DFT results

crystal & symmetry & case & theory & remark & result \\
\hline
Al3 Ru2 & I4/mmm & neutral Al-site vacancy (next to 9 Al and 5 Ru), 25-site supercell, μ_Al at the Al-rich limit & SevenNet-0 (machine-learned potential) & - & formation enthalpy 2.59 eV \\
TiSnSe2S2 & - & sheet & PBEsol & doubtful: it includes the strain energy of another functional's geometry & alloy formation energy referenced to the corresponding TiSnS4 and TiSnSe4 sheets 0.323 meV atom⁻¹ \\
CuAu-type NiPt & - & (110) slab, 9.5 Å slab & PBEsol & - & surface energy 2.46 J/m2 \\
In1 Sb3 Se1 Te5 & Pm & freestanding sheet, 1L nanosheet & PBE+D3(BJ) & - & ⟨dNN⟩ 2.943 Å; distance between the outermost atomic planes 7.215 Å; a-axis lattice constant 4.192 Å; b lattice parameter 7.233 Å \\